Calculations on the reaction Ru(EtCp)2 → C14H17Ru* + H* (by C-H scission, on the surface's metal atoms; Ru(EtCp)2 = bis(ethylcyclopentadienyl)ruthenium) at a full inhibitor layer of CF3C2H4SH (bound by CF3C2H4SH → C3H4SF3* + ½ H2; 5.6 per nm²) on bare TiN(100) (1.78 nm² cell, gas at 10 Pa) with transition-state theory on r2SCAN+rVV10 (remark: not checked against measurements; from a constrained structure, not a true saddle; the final products' energy is unknown; with estimated vibrations) yield a log10 of the site-normalised net rate (s⁻¹) at 150 °C, parallel reactions not considered of -69.3, a log10 of the site-normalised net rate (s⁻¹) at 250 °C, parallel reactions not considered of -56.3 and a log10 of the site-normalised net rate (s⁻¹) at 350 °C, parallel reactions not considered of -47.3.